First-principles data

Se4 Sn1 Zr1 in P2/m, 2D sheet, 1 ML
functional: LDA
formation energy per atom: -0.73 eV per atom